α-cristobalite SiO2(101) with 4.9 single silanols per nm², C atom (in C4H12NSi; bonded to 2 H, N and C; one of 2 alike) of the adsorbed product of the step O-H* + SiH2(NEt2)2 → O-SiH2(NEt2)* + HNEt2, coverage 0.61 per nm² / PBEsol ΔSCF on r2SCAN+rVV10 geometries (remark: its lab check passed, but had no case like this; the product may have lower forms) / C 1s BE (vs. E_vac of the adsorbate-free surface, one-point calibration to experiment) 291.26 eV
(111) surface of iridium with 25% of its fcc hollows occupied by oxygen in a 2×2 superstructure, C atom (bonded to H and 2 C; one of 4 alike) of intact adsorbed benzotriazole, θ = 0.98 nm⁻² / RPBE ΔSCF on r2SCAN+rVV10 geometries (remark: its lab check passed, but had no case like this; a charge-transfer final state, so the main line may lie higher) / C 1s binding energy (referenced to the Fermi level, calibrated to one measured line) 284.37 eV
gaseous hydridodimethylaluminium (AlHMe2), C atom (bonded to 3 H and Al; one of 2 alike), isolated molecule / HSE06 ΔSCF on r2SCAN+rVV10 geometries (remark: its lab check passed, but lacked some of these elements) / C 1s BE (vs. E_vac, one-point calibration to experiment) 289.68 eV / ΔBE(C 1s) vs. gas-phase CH₄ (reference C bonded to 4 H) -1.16 eV
(111)-oriented CoSi₂ with a bare surface ending in the atomic planes Si, Co, Si, C atom (bonded to 2 H, O and C; one of 4 alike) of intact adsorbed Si(OEt)4, θ = 0.91 nm⁻² / RPBE ΔSCF on r2SCAN+rVV10 geometries (remark: its lab check passed, but had no case like this) / C 1s binding energy (referenced to the Fermi level, calibrated to one measured line) 286.34 eV
bare Mo(110), C atom (bonded to 2 H, O and C) of intact adsorbed BuOH, coverage 0.89 per nm² / r2SCAN ΔSCF on r2SCAN+rVV10 geometries (remark: its lab check passed, but had no case like this) / C 1s binding energy (referenced to the Fermi level, calibrated to one measured line) 286.82 eV
clean amorphous InGaZnO₄, C atom (bonded to 4 C) of intact adsorbed dicobalt hexacarbonyl tert-butylacetylene, θ = 0.86 nm⁻² / PBEsol ΔSCF on r2SCAN+rVV10 geometries (remark: its lab check passed, but had no case like this; one small patch, and a learned potential made the glass) / C 1s BE (vs. E_vac of the adsorbate-free surface, one-point calibration to experiment) 290.98 eV
Ru(0001) with a quarter monolayer of atomic oxygen adsorbed at hcp hollows in a (2×2) arrangement, C atom (bonded to N and 3 C) of intact adsorbed tBuNH2, θ = 0.99 nm⁻² / PBEsol ΔSCF on r2SCAN+rVV10 geometries (remark: its lab check passed, but had no case like this; the hole is probably overscreened in this small cell) / C 1s binding energy (referenced to the Fermi level, calibrated to one measured line) 286.07 eV
pristine α-Al₂O₃(0001), C atom (bonded to N and 2 C; C-N 1.36 Å, C-C 1.40 to 1.41 Å) of intact adsorbed benzotriazole, θ = 0.73 nm⁻² / r2SCAN ΔSCF on r2SCAN+rVV10 geometries (remark: its lab check passed, but had no case like this) / C 1s BE (vs. E_vac of the adsorbate-free surface, one-point calibration to experiment) 290.91 eV
pristine Co(0001), C atom (in C2H5; bonded to 3 H and C, and to Co of the surface) of reacted EtI (split into C2H5 (on Co) and I (on Co)), θ = 1.19 nm⁻² / r2SCAN ΔSCF on r2SCAN+rVV10 geometries (remark: its lab check passed, but had no case like this; other products may be lower) / C 1s binding energy (referenced to the Fermi level, calibrated to one measured line) 284.73 eV
hydroxylated monoclinic HfO2(-111), with 2.3 terminal OH and 2.3 bridging OH per nm², C atom (bonded to 2 H, C and Al; C-C 1.54 Å, C-Al 2.01 Å) of intact adsorbed AlEt3, coverage 0.76 per nm² / PBEsol ΔSCF on r2SCAN+rVV10 geometries (remark: its lab check passed, but had no case like this; a bond of the surface opens) / C 1s BE (vs. E_vac of the adsorbate-free surface, one-point calibration to experiment) 288.23 eV
amorphous Si₃N₄ with NH₂ and NH surface densities of 4.3 and 4.3 nm⁻², respectively, C atom (bonded to 3 H and N; one of 8 alike) of intact adsorbed Sn(NMe2)4, θ = 0.86 nm⁻² / PBEsol ΔSCF on r2SCAN+rVV10 geometries (remark: its lab check passed, but had no case like this; one small patch, and a learned potential made the glass; the surface is metastable, as it has a lower form; partly dissociated, with a bond stretched by over 18%; a bond of the surface opens) / C 1s BE (vs. E_vac of the adsorbate-free surface, one-point calibration to experiment) 290.02 eV
clean (110) surface of RuAl, C atom (bonded to 3 H and B) of intact adsorbed BMe3, θ = 1.00 nm⁻² / RPBE ΔSCF on r2SCAN+rVV10 geometries (remark: its lab check passed, but had no case like this) / C 1s binding energy (referenced to the Fermi level, calibrated to one measured line) 283.40 eV